At the rev-vdW-DF2 level, an ordered monolayer of the thiol C6H5F9S (R-SH → RS* + ½ H2, R = 1H,1H,2H,2H-perfluorohexyl) on clean Cu(111) (2.6 molecules per nm², 1 per cell) (remark: not checked against measurements; without the metal adatoms that real thiolates bind) shows a per-molecule reaction energy ΔE_r (from the uncoated surface and gaseous reactant, ΔE_r < 0 favorable) of -1.43 eV and a reaction energy per unit area relative to the uncoated surface and gas-phase molecules (negative = favorable) of -3.7 eV/nm².